Simulation summary

Task: estimate the PBEsol result for Y2NCl3 (space group Pbcn).
Answer: G_VRH 28.79 GPa, modulus of elasticity (Hill average) 75.51 GPa and Voigt-Reuss-Hill Poisson ratio ν_VRH 0.311

Q: What does MACE-MPA-0 (machine-learned potential) give for Nb8Sn (space group I4/mmm)?
A: The G_VRH is 35.53 GPa, the modulus of elasticity (Hill average) is 99.56 GPa, the C11 is 215.8 GPa, the C12 is 147.3 GPa, the C13 is 128.9 GPa and the C33 is 269.3 GPa.

Task: estimate the PET-MAD-S 1.6 (machine-learned potential) result for AgSrBa3 (space group Pm-3m, #221).
Answer: G_VRH 6.05 GPa, modulus of elasticity (Hill average) 14.90 GPa, C11 20.02 GPa, C12 3.92 GPa, C44 4.98 GPa and Voigt-Reuss-Hill Poisson ratio ν_VRH 0.233

Task: estimate the PET-MAD-S 1.6 (machine-learned potential) result for LN-type zinc metastannate.
Answer: G_VRH 83.60 GPa, modulus of elasticity (Hill average) 218.5 GPa, C11 328.6 GPa, C12 150.0 GPa, C13 122.2 GPa and C33 266.9 GPa

Q: What does PET-MAD-S 1.6 (machine-learned potential) give for InBiF6 (space group R-3, #148) (remark: doubtful: it relaxed to a cell whose proportions differ from the given one's by over 8%)?
A: The G_VRH is 13.85 GPa, the modulus of elasticity (Hill average) is 32.55 GPa, the C11 is 26.31 GPa, the C12 is 0.41 GPa, the C13 is 19.08 GPa and the C33 is 59.10 GPa.

Task: estimate the PET-OMat-S (machine-learned potential) result for Sn2In3Ni5 (space group Cmcm, #63).
Answer: G_VRH 51.42 GPa, modulus of elasticity (Hill average) 134.0 GPa, Voigt-Reuss-Hill Poisson ratio ν_VRH 0.303, polycrystalline longitudinal sound velocity 4.529 km s⁻¹, isotropic aggregate V_S 2.408 km s⁻¹ and Debye temperature Θ_D from the average sound velocity 315.4 K

Q: What does PET-MAD-S 1.6 (machine-learned potential) give for Ag2Y8CdMg5 (space group I4/mmm, #139)?
A: The G_VRH is 23.96 GPa, the modulus of elasticity (Hill average) is 61.47 GPa, the frequency of the highest optical mode at Γ in the computed cell is 232.9 1/cm, the Mg3Y4Ag–Cd3Y4Ag mixing energy (P4/mmm endmembers as reference) is 0.460 meV/atom, the Voigt-Reuss-Hill Poisson ratio ν_VRH is 0.283 and the polycrystalline longitudinal sound velocity is 4.166 km s⁻¹.

Task: estimate the r2SCAN result for ScSbO4 (space group Cmmm).
Answer: G_VRH 100.2 GPa, modulus of elasticity (Hill average) 256.1 GPa, Voigt-Reuss-Hill Poisson ratio ν_VRH 0.279, polycrystalline longitudinal sound velocity 7.785 km s⁻¹, isotropic aggregate V_S 4.314 km s⁻¹ and Debye temperature Θ_D from the average sound velocity 627.3 K

Q: What does PET-OMat-S (machine-learned potential) give for Be2SnSiAs4 (space group I-4)?
A: The G_VRH is 46.22 GPa, the modulus of elasticity (Hill average) is 112.6 GPa, the C11 is 109.8 GPa, the C12 is 45.65 GPa, the C13 is 44.25 GPa and the C33 is 111.6 GPa.

Q: What does LDA give for Ca3Ag3AsP2 (space group P-6)?
A: The G_VRH is 49.15 GPa, the modulus of elasticity (Hill average) is 123.1 GPa, the frequency of the highest optical mode at Γ in the computed cell is 272.6 1/cm, the CaAgAs–CaAgP mixing energy (P-62m endmembers as reference) is 2.671 meV/atom, the Voigt-Reuss-Hill Poisson ratio ν_VRH is 0.252 and the polycrystalline longitudinal sound velocity is 5.139 km s⁻¹.

Q: What does MACE-MPA-0 (machine-learned potential) give for CrTi5 (space group Cmmm, #65)?
A: The G_VRH is 42.78 GPa, the modulus of elasticity (Hill average) is 115.3 GPa, the Voigt-Reuss-Hill Poisson ratio ν_VRH is 0.347, the polycrystalline longitudinal sound velocity is 6.022 km s⁻¹, the isotropic aggregate V_S is 2.912 km s⁻¹ and the Debye temperature Θ_D from the average sound velocity is 386.9 K.

Task: estimate the EAM (force field) result for CuAg7 (space group Cmmm, #65).
Answer: G_VRH 29.52 GPa, modulus of elasticity (Hill average) 81.23 GPa, Voigt-Reuss-Hill Poisson ratio ν_VRH 0.376, polycrystalline longitudinal sound velocity 3.792 km s⁻¹, isotropic aggregate V_S 1.690 km s⁻¹ and Debye temperature Θ_D from the average sound velocity 223.3 K

Q: What does MACE-MPA-0+D3(BJ) (machine-learned potential) give for Ga3AlZn2Se8 (space group R-3m, #166)?
A: The G_VRH is 28.68 GPa, the modulus of elasticity (Hill average) is 76.67 GPa, the frequency of the highest optical mode at Γ in the computed cell is 322.5 1/cm, the ZnGa2Se4–ZnAl2Se4 mixing energy (Fd-3m endmembers as reference) is -1.134 meV/atom, the Voigt-Reuss-Hill Poisson ratio ν_VRH is 0.337 and the polycrystalline longitudinal sound velocity is 4.587 km s⁻¹.

Task: estimate the rVV10 result for As2OS2 (space group P1, #1).
Answer: G_VRH 11.46 GPa, modulus of elasticity (Hill average) 28.94 GPa and Voigt-Reuss-Hill Poisson ratio ν_VRH 0.262

Q: What does PET-OMat-S (machine-learned potential) give for Ca2Mg6Y (space group P6/mmm)?
A: The G_VRH is 17.48 GPa, the modulus of elasticity (Hill average) is 43.82 GPa, the C11 is 65.99 GPa, the C12 is 19.09 GPa, the C13 is 13.71 GPa and the C33 is 46.72 GPa.

Q: What does SevenNet-0 (machine-learned potential) give for Cu2MnGe (space group Cmcm, #63)?
A: The G_VRH is 20.48 GPa, the modulus of elasticity (Hill average) is 57.68 GPa, the frequency of the highest optical mode at Γ in the computed cell is 223.3 1/cm, the Mn3Ge–Cu3Ge mixing energy (P63/mmc endmembers as reference) is 41.23 meV/atom, the Voigt-Reuss-Hill Poisson ratio ν_VRH is 0.408 and the polycrystalline longitudinal sound velocity is 4.008 km s⁻¹.

Q: What does PET-OMAD-S (machine-learned potential) give for MgRb2ClBr3 (space group Immm, #71)?
A: The G_VRH is 8.89 GPa, the modulus of elasticity (Hill average) is 23.14 GPa, the Voigt-Reuss-Hill Poisson ratio ν_VRH is 0.302, the polycrystalline longitudinal sound velocity is 2.985 km s⁻¹, the isotropic aggregate V_S is 1.590 km s⁻¹ and the Debye temperature Θ_D from the average sound velocity is 167.1 K.

Q: What does PBEsol give for CaMgTe2O8 (space group P-3m1)?
A: The G_VRH is 11.21 GPa, the modulus of elasticity (Hill average) is 31.90 GPa, the C11 is 125.7 GPa, the C12 is 79.42 GPa, the C13 is 39.43 GPa and the C33 is 86.74 GPa.

Task: estimate the MACE-MPA-0 (machine-learned potential) result for ZnPtRhTi (space group I-4m2, #119).
Answer: G_VRH 77.77 GPa, modulus of elasticity (Hill average) 206.0 GPa, C11 263.2 GPa, C12 168.6 GPa, C13 155.8 GPa and C33 270.8 GPa

Task: estimate the r2SCAN result for KMgCsTe2 (space group C2/m, #12).
Answer: G_VRH 5.63 GPa, modulus of elasticity (Hill average) 14.70 GPa, Voigt-Reuss-Hill Poisson ratio ν_VRH 0.305, polycrystalline longitudinal sound velocity 2.416 km s⁻¹, isotropic aggregate V_S 1.279 km s⁻¹ and Debye temperature Θ_D from the average sound velocity 121.0 K

Task: estimate the SevenNet-l3i5 (machine-learned potential) result for Ni12TiSb3 (space group P4/mmm, #123).
Answer: G_VRH 59.56 GPa, modulus of elasticity (Hill average) 160.6 GPa, C11 241.8 GPa, C12 138.1 GPa, C13 147.2 GPa and C33 235.4 GPa

Q: What does WC give for SrBaNaO6I (space group F-43m, #216)?
A: The G_VRH is 53.91 GPa, the modulus of elasticity (Hill average) is 134.3 GPa, the frequency of the highest optical mode at Γ in the computed cell is 704.9 1/cm, the Voigt-Reuss-Hill Poisson ratio ν_VRH is 0.245, the polycrystalline longitudinal sound velocity is 5.368 km s⁻¹ and the isotropic aggregate V_S is 3.118 km s⁻¹.

Task: estimate the r2SCAN result for EuBaH2Cl2 (space group Imma, #74).
Answer: G_VRH 21.53 GPa, modulus of elasticity (Hill average) 54.44 GPa, frequency of the highest optical mode at Γ in the computed cell 935.9 1/cm, maximum local spin moment 6.825 Bohr magnetons, EuHCl–BaHCl mixing energy (P4/nmm endmembers as reference) 21.69 meV/atom and Voigt-Reuss-Hill Poisson ratio ν_VRH 0.265

Task: estimate the SevenNet-0 (machine-learned potential) result for TiTa2Ru5Al2 (space group P4/mmm).
Answer: G_VRH 53.82 GPa, modulus of elasticity (Hill average) 149.8 GPa, C11 299.0 GPa, C12 191.8 GPa, C13 199.1 GPa and C33 292.0 GPa